Computed values

formula; system; functional; remark; result
clean MgO(100) surface; Ti atom (bonded to 4 N, and to O of the surface) of intact adsorbed Ti(NMe2)4, θ = 0.71 nm⁻²; r²SCAN on r²SCAN+rVV10 geometries; -; "net Bader charge of the titanium atom in the ground state 2.08 e; Bader charge of Ti with the core hole (hole charge included) 1.78 e; adsorbate's uptake of Bader electrons in response to core ionisation (overstates the charge transfer) 0.24"
reaction Ti(CH3CH(CH3)O)N* + H* → TiN* + CH3CH(CH3)OH* on N/Ti-terminated TiN(100); -; optB88-vdW//rev-vdW-DF2; this method puts whole depositions too far uphill; ΔE_rxn (species adsorbed separately) 1.54 eV
a-InGaZnO₄ (cooling rate 270 K/ps); "O atom (bonded to 2 In, 1 Ga and 1 Zn; 3.48 Å from the defect) at an O vacancy (charge 0; the missing O was bonded to 1 In and 2 Ga; nearest metals Ga at 1.4 Å, Ga at 1.5 Å, In at 2.3 Å, In at 3.3 Å and In at 3.7 Å)"; r2SCAN; "not checked against measurements; a learned potential made the glass; includes a lasting rearrangement of the glass; with the core hole its sign may differ"; "initial-state chemical shift of the O 1s binding energy from its mean in the defect-free film 0.53 eV; initial-state oxygen 1s core-electron binding energy minus that of the same atom without the defect 0.14 eV"
polar Pca2₁ phase of ZrO₂ with 3.12 cat.% Mg and compensating vacancies on 1.56% of O sites; (111) thin film, in-plane biaxial strain -1%, one Zr₃₁MgO₆₃ quasirandom supercell, homogeneous ferroelectric switching along the polar/spacer layer-exchange path; r²SCAN+rVV10; -; "mean anion shift relative to the cation sublattice 0.562 Å; Z* of an anion averaged over its travel -1.97 e"